First-principles data

ωB97M-V//r2SCAN+rVV10 run on C2H4 adsorption on Ge(100)-2×1 with a single H on each atom of every dimer, coverage 0.78 per nm², reacted: C2H5 (with H from the surface, on Ge) (remark: not checked against measurements; other products may be lower) finished: reactive chemisorption energy, gas-phase reference (negative = exothermic) = -1.47 eV
rev-vdW-DF2//r2SCAN+rVV10 run on SiH2(NEt2)2 adsorbed on hydroxylated bixbyite In2O3(111), with 3.4 bridging OH per nm², coverage 0.56 per nm², reacted: split into SiC8H21N2 (on O) and H (on O), 1 Si-H bond opened (remark: not checked against measurements; electrons probably enter the slab's conduction band, so it's sensitive to the cell and method; other products may be lower) finished: reactive chemisorption energy, gas-phase reference (negative = exothermic) = -2.54 eV
r2SCAN+rVV10 run on XeF2/aminated m-HfO2(001) (3.8 μ-NH2 and 3.8 μ-OH per nm²), coverage 0.95 per nm², reacted: split into Xe (unbound) and 2 × F (on Hf), 2 Xe-F bonds opened (remark: not checked against measurements; the surface is metastable, as it has a lower form; other products may be lower) finished: reactive chemisorption energy, gas-phase reference (negative = exothermic) = -3.44 eV
vdW-DF2 run on AlMe2(OiPr) adsorbed on W(110), with half a layer of O in threefold hollows (2×1), coverage 0.88 per nm², reacted: split into AlC4H10O (on O and W) and CH3 (on W), 1 Al-C bond opened (remark: not checked against measurements; counts from the monomer, though the vapour can be largely dimers; other products may be lower) finished: reactive chemisorption energy, gas-phase reference (negative = exothermic) = -1.85 eV
r2SCAN+rVV10 run on HBr adsorbed on low-cristobalite SiO2(101) with a surface OCH3 density of 4.9 nm⁻², coverage 0.61 per nm², reacted: split into CH3Br (with CH3 from the surface, unbound) and H (on O), 1 Br-H bond opened (remark: not checked against measurements; other products may be lower) finished: reactive chemisorption energy, gas-phase reference (negative = exothermic) = -0.81 eV
RPBE-D3//r2SCAN+rVV10 run on HBr on the pristine SrO-terminated (001) surface of tetragonal SrTiO3, coverage 0.83 per nm², reacted: split into Br (on Sr) and H (on O), 1 Br-H bond opened (remark: not checked against measurements; the real surface's reconstruction is left out; other products may be lower) finished: reactive chemisorption energy, gas-phase reference (negative = exothermic) = -2.83 eV
vdW-DF2 run on SiHCl3 adsorbed on bare Ti(0001), coverage 0.84 per nm², reacted: split into SiH (on Ti) and 3 × Cl (on Ti), 3 Si-Cl bonds opened (remark: the same calculation in r2SCAN+rVV10 missed its lab check; other products may be lower) finished: reactive chemisorption energy, gas-phase reference (negative = exothermic) = -6.62 eV
r2SCAN+rVV10 run on CF adsorbate on a clean TiO2(101) substrate (anatase phase), coverage 0.86 per nm², reacted: split into CO (with O from the surface, on Ti) and F (on Ti), 1 C-F bond opened (remark: not checked against measurements; electrons probably enter the slab's conduction band, so it's sensitive to the cell and method; other products may be lower) finished: reactive chemisorption energy, gas-phase reference (negative = exothermic) = -4.44 eV